Simulation summary

SnSi4C5 (P3m1), -3% uniaxial strain along [1-100], other dimensions held | optB88-vdW | calculated direct gap Eg,dir 2.232 eV
Hf2SnSiO8 (Cmm2, #35), +0.75% (010) biaxial strain | mBJ | calculated direct gap Eg,dir 4.150 eV